{"compound": "CBrN", "space_group": "Imm2", "method": "HSE03", "electron effective mass m* [m0]": 0.74}
{"compound": "GaScLi2Se2Te2", "space_group": "P1, #1", "method": "PBEsol", "remark": "doubtful", "electron effective mass m* [m0]": 0.71}
{"compound": "tetragonal HfSrO3", "system": "uniaxial strain ε = +0.75% along [110]", "method": "LDA", "electron effective mass m* [m0]": 0.60}
{"compound": "SnTi3O8", "space_group": "P2, #3", "method": "GLLB-SC", "electron effective mass m* [m0]": 1.50}
{"compound": "rhombohedral Al4C3", "method": "LDA", "electron effective mass m* [m0]": 0.35}
{"compound": "C2N2S3", "space_group": "Pnma, #62", "system": "same cell size and shape as C2N2Se3", "method": "r2SCAN+D3(BJ)", "electron effective mass m* [m0]": 0.91}
{"compound": "GeC", "space_group": "P3m1, #156", "system": "4 GPa", "method": "HSE06", "electron effective mass m* [m0]": 0.45}
{"compound": "Ta2O5", "space_group": "C2/m, #12", "system": "(010) plane strained biaxially by -0.75%", "method": "WC", "electron effective mass m* [m0]": 0.70}
{"compound": "ZnSiPSb", "space_group": "Cc, #9", "system": "same cell size and shape as ZnSiPAs", "method": "HSE06", "electron effective mass m* [m0]": 0.32}
{"compound": "C3H12AlN", "space_group": "R3m, #160", "system": "3 GPa", "method": "HISS", "electron effective mass m* [m0]": 1.60}
{"compound": "ordered Cd0.6Zn0.4Te", "space_group": "R3m, #160", "method": "r2SCAN", "electron effective mass m* [m0]": 0.10}
{"compound": "Sn2ZrS4Se2", "space_group": "Cm, #8", "system": "uniaxially strained by +2.4% along [010], zero transverse strain", "method": "rev-vdW-DF2", "electron effective mass m* [m0]": 0.51}
{"compound": "ZnSnPb2Te4", "space_group": "Pm, #6", "method": "r2SCAN", "electron effective mass m* [m0]": 0.35}
{"compound": "C2H8CdI2N4Se2", "space_group": "P21/c, #14", "method": "SG4", "electron effective mass m* [m0]": 0.72}
{"compound": "PdSrCl6", "space_group": "R-3m, #166", "method": "PBEsol", "remark": "doubtful", "electron effective mass m* [m0]": 0.28}
{"compound": "AlYLu2O6", "space_group": "R-3, #148", "system": "same cell size and shape as La2YAlO6", "method": "PBEsol", "electron effective mass m* [m0]": 0.43}